AuSbO₄ in C2/c, #15 by DFT (r2SCAN) => volume 13.1 Å³/atom